Calculated properties

With PBEsol, we obtain for Y2AgAuS4 [Pm] (remark: doubtful: the cell and its end members may not have kept one structure) a ΔE_mix vs. P2/m YAgS2 and P2/m YAuS2 of 3.319 meV/atom.